DFT results

crystal & symmetry & functional & result \\
\hline
Tl$_{2}$SnF$_{6}$ & Fm$\bar{3}$m & r2SCAN & volume 18 Å³/atom \\
GaSc2N3 & Amm2 & PET-MAD-S 1.6 (machine-learned potential) & energy of formation -1.5 eV/atom \\